First-principles data

previously adsorbate-free (110) face of rutile-structure TiO2 in which 2 chlorine atoms take the place of each of 2.6 oxygen atoms per nm², lateral cell area of 1.15 nm²; r²SCAN+rVV10 (remark: a rebuilt layer, which a real surface needn't reach; sensitive to the slab's thickness); q_Ti from Bader analysis before modification, averaged over surface Ti that will bond to 1 added Cl: 2.33 e; mean QTAIM (Bader) atomic charge of surface Ti in the modified surface, 1 added Cl attached: 2.30 e; average backbond length to O before the modification for surface Ti bound to 1 of the added Cl (intact backbonds only): 1.973 Å; mean Ti–O back-bond length after modification, intact back bonds of surface Ti bonded to 1 added Cl: 1.969 Å
H-adsorbed NiSi(010) (28.3 atoms/nm² on the bare surface, Pnma setting with b shortest), lateral cell area of 1.13 nm²; r²SCAN+rVV10 (remark: a rebuilt layer, which a real surface needn't reach; the starting surface has a lower form); q_Si from Bader analysis before modification, averaged over surface Si that will bond to 1 added H: 0.29 e; mean QTAIM (Bader) atomic charge of surface Si in the modified surface, 1 added H attached: 1.37 e; avg. length of intact Si–Ni/Si–Si back bonds, before modification, surface Si binding 1 added H: 2.365 Å; average length of intact back bonds to Ni and Si after modification, for surface Si bonded to 1 added H: 2.345 Å